First-principles data

formula	symmetry	system	theory	remark	ω$_{max}$(Γ) [1/cm]
CaYLiS$_{3}$	C2/m, #12	-	PBEsol	without LO-TO splitting	416
SbInSe$_{2}$	R3m, #160	on the lattice of AlInSe2	PBEsol	without LO-TO splitting	186
ZrTaAu$_{8}$	Cmmm, #65	-	PET-OMAD-S (machine-learned potential)	without LO-TO splitting	207
Co$_{2}$NiAl$_{3}$	C2/m, #12	-3% biaxial strain in the (001) plane	PET-OMat-S (machine-learned potential)	without LO-TO splitting	423